Task: estimate the DFT-r2SCAN result for an O atom (bonded to 3 In and 1 Zn; 3.91 Å from the defect) at interstitial H (charge +1; as a hydroxyl; nearest metals Zn at 2.4 Å, Zn at 2.5 Å, In at 2.6 Å, Zn at 2.6 Å and Zn at 3.0 Å) in amorphous In-Zn-O with In:Zn = 2:1 (remark: such values missed their lab check; a learned potential made the glass).
Answer: ¹⁷O C_Q -2.51 MHz and η (EFG) 0.16

Q: What does DFT-r2SCAN give for an O atom (bonded to 3 Ga; 3.25 Å from the defect) at an O vacancy holding one H (charge +1; as H on metal; the missing O was bonded to 3 Ga; nearest metals Ga at 1.9 Å, Ga at 2.2 Å, Ga at 2.6 Å, Ga at 2.7 Å and Ga at 2.9 Å) in Ga2O3 (amorphous) (remark: such values missed their lab check; a learned potential made the glass)?
A: The ¹⁷O C_Q is 5.85 MHz and the η (EFG) is 0.09.

Q: What does DFT-HSE06 give for interstitial C near the interface of amorphous HfO2 on amorphous InGaZn4O7 (4.5 Å into the amorphous InGaZn4O7 from interface 2, bonded to 3 O at charge +4, bonded to 1 Ga + 2 O at charge +2) (remark: one site in one model; shallow levels aren't counted)?
A: The equilibrium trap charge state with E_F at E_v of a-InGaZn4O7 is 4 e and the thermodynamically stable charge state for E_F at the a-InGaZn4O7 CBM is 2 e.

Q: What does CCSD(T)//ωB97X-D3(BJ) give for the gas-phase dissociation Mg(OH)(OtBu) → Mg(OH) + OtBu (remark: not checked against measurements)?
A: The bond dissociation energy at 0 K is 4.29 eV.

Task: estimate the PBEsol on r²SCAN+rVV10 geometries result for paired Sr_Hf and V_O at the 180° DW on (100) in o-Hf0.5Zr0.5O2 (Pca2_1) (with the tetragonal pattern reversed and the polar layers in register, cations ordered in planes that alternate along c, charge 0, defect at (0, 0, 0) and (0.25, -0.25, 0.25) of the non-polar parent's cell, 3-fold O site, one defect per 51 Å² of wall, wall moving with oxygen crossing the cation plane) (remark: not checked against measurements).
Answer: barrier to domain-wall motion in the defect-free reference, same wall area 0.116 eV

Task: estimate the DFT-r2SCAN result for a one-layer AlGaSeTe2 sheet isostructural with α-In2Se3, atomic layers Te-Al-Se-Ga-Te counted from the bottom (the polar form is the one with its fourfold metal below, in a form that is polar, but stacked as AbBaC, on the polar form's lattice) (remark: not checked against measurements; the gap closes away from the polar form, so it's sensitive to the k-mesh; the polar form is unstable).
Answer: energy difference ΔE with respect to the polar phase 8.78 meV per 5-atom cell

Q: What does r²SCAN+rVV10 on rescaled rev-vdW-DF2 geometries give for Rh in place of one Si atom 2.5 Å below the Ni/Si-terminated NiSi(111) surface (axes b < a < c) (remark: the same calculation in rev-vdW-DF2 missed its lab check on pure metals)?
A: The formation energy of substitutional Rh on the Si site (referenced to the elemental solids) is 1.40 eV and the E_seg (vs. equivalent site 4.9 Å deep, negative when this site is preferred) is -0.37 eV.

Task: estimate the DD-PBE0 on HSE06 geometries result for Rh in an interstitial position in α-Al2O3 (R-3c, #167) (charge +1, spin 1, about S6 symmetry, nucleus: Al with 6 O at 1.82 to 2.09 Å and 1 Rh at 2.24 Å, 2.24 Å from the atom with the most spin, mean of 2 alike) (remark: the isotropic part lacks core polarization).
Answer: ²⁷Al Fermi contact coupling A_iso -16.9 MHz and ²⁷Al anisotropic hyperfine constant b (A∥ = a + 2b) 0.71 MHz

Q: What does DFT-PBEsol give for the band of the antisymmetric Mo-F stretch of F bonded to Mo (one mode per cell) at the reacting site before the step O-MoF5* + H2O → O-MoF4(OH)* + HF (earlier: MoF6 binds at O-H and loses F as HF) on hydroxylated m-HfO2(-111) surface (OH coverage: 2.3 nm⁻² terminal, 2.3 nm⁻² bridging) (1.3 nm² cell) (remark: such values missed their lab check in r2SCAN+rVV10; other bonds also changed, which the equation doesn't show)?
A: The harmonic vibrational wavenumber ν̃ is 644 cm-1.

Task: estimate the DFT-r2SCAN result for a Zn atom (with a share of the trapped electrons; neighbours O at 1.90, 1.94 and 2.04 Å; nearest metal In at 2.53 Å; 2.26 Å from the defect) at interstitial H (charge -1; as a hydroxyl; nearest metals Zn at 2.3 Å, Zn at 2.4 Å, Zn at 2.5 Å, In at 2.5 Å and Zn at 2.8 Å) in amorphous 5:1:6 indium-gallium-zinc oxide (remark: such values missed their lab check; a learned potential made the glass; it may ionize in a larger cell; metals trap two of the electrons, and in HSE06 such forms are almost never as stable as charge +1).
Answer: electric quadrupole interaction constant C_Q(⁶⁷Zn) 16.5 MHz and η (EFG) 0.57

Q: What does r²SCAN with half a core hole give for an O atom (neighbours Ga at 1.83 Å (which has 4 O), Ga at 1.86 Å (4 O), Zn at 2.03 Å (4 O)) in amorphous Ga-Zn-O with Ga:Zn = 1:1 (defect-free, quenched sample 6, 1 eV broadening, energy scale calibrated to ZnO's measured peak) (remark: such values missed their lab check; a learned potential made the glass)?
A: The E_onset (O K-edge, σ = 0.25 Mb) is 532.38 eV, the centre of gravity of the oxygen K-edge X-ray absorption spectrum over 528–548 eV is 539.25 eV, the photon energy of the 1st of 3 absorption maxima at the oxygen K edge is 536.0 eV, the energy position of oxygen K-edge XANES peak 2 of 3 is 539.1 eV and the O K-edge absorption peak energy (3rd of 3 peaks) is 547.0 eV.

Q: What does HSE06 ΔSCF on r²SCAN+rVV10 geometries give for an S atom (in F3S, which has no bond to the surface; bonded to 3 F) of reacted SF6 (split into F3S (with no bond to the surface), F (on In), F (on As) and F (on Ga)) on clean In0.5Ga0.5As(110) (coverage 0.69 per nm²) (remark: its lab check passed, but had no case like this; the alloy is an ordered stand-in; other products may be lower; less sure, as electrons probably drifted into a level that the hole pulls down; a charge-transfer final state, so the main line may lie higher; functionals disagree widely)?
A: The S 2p3/2 binding energy (referenced to the vacuum level of the adsorbate-free surface, calibrated to one measured line) is 175.13 eV.

Task: estimate the DFT-r2SCAN result for an O atom (bonded to 1 In and 3 Zn; 2.68 Å from the defect) at an O vacancy holding one H (charge +1; as H on metal; the missing O was bonded to 1 In and 3 Zn; nearest metals Zn at 1.9 Å, Zn at 2.3 Å, Zn at 2.5 Å, In at 2.8 Å and Zn at 3.8 Å) in amorphous In-Ga-Zn oxide (In:Ga:Zn = 2:1:2) (remark: such values missed their lab check; a learned potential made the glass).
Answer: ¹⁷O C_Q 2.88 MHz and η (EFG) 0.82

Q: What does harmonic transition-state theory on r²SCAN+rVV10//rev-vdW-DF2 give for the surface step RhCl(PF3)2* + Si* → Rh(PF3)2* + SiCl* on the (211) face of rhodium (remark: the same calculation in rev-vdW-DF2 missed its lab check on barriers; a bond is so stretched that an adsorbate may be little more than its pieces; a lower path, on which other bonds change too, may exist; the barrier may be far too high, as the path may not begin at the reactant's lowest pose; the slab's lower magnetic state isn't used)?
A: The log10 of the forward rate constant in site⁻¹ s⁻¹ at 200 °C and unit coverages is -6.0, the log10 of the forward rate constant in site⁻¹ s⁻¹ at 300 °C and unit coverages is -2.8 and the log10 of the forward rate constant in site⁻¹ s⁻¹ at 400 °C and unit coverages is -0.5.

Task: estimate the ωB97M-V//r²SCAN+rVV10 result for the reaction Al(CO)* + CO(g) → Al(CO)2* at a top Al atom (originally bonded to 5 F) on amorphous-phase AlF3 (1.39 nm² cell) (remark: not checked against measurements; a state may be metastable; one site of one small amorphous model).
Answer: ΔE_uptake of the ligand 0.14 eV

Task: estimate the r²SCAN+rVV10 result for the C54 TiSi2(001)/bilayer-graphene coincidence interface with P at a substitutional Si site (substituting for Si 3.7 Å from the interface plane, one solute atom per 0.59 nm², matched at 1:4 surface cells, rotated by 0.1°, graphene strained by -2.8% and -3.4%, with a the shortest axis and c the longest) (remark: not checked against measurements; an idealized interface, with no sites tried inside the graphene).
Answer: ΔE_seg from a substitutional site in bulk TiSi2 (negative = attractive) 0.15 eV